Calculated properties

thermal ALD of Ru on Ru(10-11) from Ru(acac)3, then O2, doses: 10 Pa for 2 s then 100 Pa for 10 s, with 5 s purges, acac: acetylacetonate by a mean-field microkinetic model on RPBE//rev-vdW-DF2 (worse than guessing on published processes) (remark: this model missed its lab check; the precursor already loosens a ligand as it lands; the model has no sink for the precursor's carbon, so any that stays limits growth; saturation is unsure, as dense layers rebuild the surface) -> T_min of the ALD window (scan range 50–400 °C) 175 °C
thermal atomic layer deposition of iridium on Ir(211) from Ir(hfac)(CO)2 followed by O3 and then H2, doses: 10 Pa for 2 s then 100 Pa for 10 s then 100 Pa for 10 s, with 5 s purges, hfac: hexafluoroacetylacetonate by a mean-field microkinetic model on r²SCAN+rVV10//rev-vdW-DF2 (worse than guessing on published processes) (remark: this model missed its lab check; every site acts as a step edge in the model; the precursor already loosens a ligand as it lands; the model has no sink for the precursor's carbon, so any that stays limits growth) -> T_min of the ALD window (scan range 50–400 °C) 125 °C
two-step thermal ALD of Rh on Rh(100), with a [RhCl(CO)2]2 dose followed by an O2 dose, doses: 10 Pa for 2 s then 100 Pa for 10 s, with 5 s purges by a mean-field microkinetic model on rev-vdW-DF2 (worse than guessing on published processes) (remark: this model missed its lab check; the model has no sink for the precursor's carbon, so any that stays limits growth; saturation is unsure, as dense layers rebuild the surface; the film may be impure; by-products leave only because the model's crowding weakens their binding) -> T_min of the ALD window (scan range 50–400 °C) 175 °C